Computed values

Calculations on La2NbO5 in C2/m with DFT (r2SCAN) (remark: the magnetic order is undecided) yield a total magnetic moment per atom of 0.0 Bohr magnetons per atom.
With HSEsol, we obtain for cubic Th₃SbAs₃ in P2₁3, No. 198 a total magnetic moment per atom of 0.0 Bohr magnetons per atom.
With HSEsol, we obtain for rhombohedral RbPaS₃ in R3̄, No. 148 a total magnetic moment per atom of 0.0 Bohr magnetons per atom.
With DFT (r2SCAN), we obtain for monoclinic AgScMoO₅ in C2/m, No. 12 a total magnetic moment per atom of 0.0 Bohr magnetons per atom.
With r2SCAN+rVV10, we obtain for triclinic Na₄CdO₃ in P1̄, No. 2 a total magnetic moment per atom of 0.0 Bohr magnetons per atom.
With r2SCAN+U, we obtain for orthorhombic MnFe₂F₈ in Cmmm, No. 65 a total magnetic moment per atom of 0.0 Bohr magnetons per atom.
Calculations on tetragonal Ni₂O(SO₄) in I4₁/amd, No. 141 with r2SCAN+U yield a total magnetic moment per atom of 0.0 Bohr magnetons per atom.
Calculations on hexagonal ZrTaN₃ in P6/mmm, No. 191 with DFT (r2SCAN) yield a total magnetic moment per atom of 0.0 Bohr magnetons per atom.
With DFT (r2SCAN), we obtain for SrYGaTe4 in C2/m a total magnetic moment per atom of 0.0 Bohr magnetons per atom.
With DFT (r2SCAN), we obtain for ZrRu2O5 in C2/m a total magnetic moment per atom of 0.0 Bohr magnetons per atom.
With DFT (r2SCAN), we obtain for Sm3S4 in I-43d (remark: 4f moments left out) a total magnetic moment per atom of 0.0 Bohr magnetons per atom.
With DFT (r2SCAN), we obtain for BaLu2Se4 in Pnma a total magnetic moment per atom of 0.0 Bohr magnetons per atom.
Calculations on TaCoAs2 in Pnma with DFT-PBEsol yield a total magnetic moment per atom of 0.0 Bohr magnetons per atom.
With DFT (r2SCAN), we obtain for orthorhombic Ta₃B in Pmmn, No. 59 a total magnetic moment per atom of 0.0 Bohr magnetons per atom.
Calculations on B3 beryllium telluride with DFT (r2SCAN) yield a total magnetic moment per atom of 0.0 Bohr magnetons per atom.
With r2SCANh, we obtain for Na3PbSe in R-3m a total magnetic moment per atom of 0.0 Bohr magnetons per atom.
Calculations on tetragonal Fe₄Ni₃PtSi₁₆ in P4/mmm, No. 123 with DFT (r2SCAN) yield a total magnetic moment per atom of 0.0 Bohr magnetons per atom.
Calculations on MnRuSi2 in P21 with DFT (r2SCAN) (remark: the magnetic order is undecided) yield a total magnetic moment per atom of 0.0 Bohr magnetons per atom.
With DFT (r2SCAN), we obtain for Heusler Ni₂ZrSn a total magnetic moment per atom of 0.0 Bohr magnetons per atom.
Calculations on hexagonal Mn₂BN in P6̄m2, No. 187 with DFT (r2SCAN) yield a total magnetic moment per atom of 0.0 Bohr magnetons per atom.
With hybrid DFT (HSE06), we obtain for La2CuTi2O8 in Cmmm a total magnetic moment per atom of 0.0 Bohr magnetons per atom.
With DFT (r2SCAN), we obtain for monoclinic Na₂W₄O₁₃ (sodium tetratungstate) in P2₁, No. 4 a total magnetic moment per atom of 0.0 Bohr magnetons per atom.
Calculations on triclinic V₂MoO₈ in P1̄, No. 2 with r2SCAN+rVV10 yield a total magnetic moment per atom of 0.0 Bohr magnetons per atom.
Calculations on tetragonal Ba₂Sr₆Ti₅Re₃O₂₄ in P4/mmm, No. 123 with r2SCAN+U yield a total magnetic moment per atom of 0.0 Bohr magnetons per atom.